According to rMS-RPBEl, Hf4ZrAl (P-6) has a mean atomic volume of 21 A^3/atom.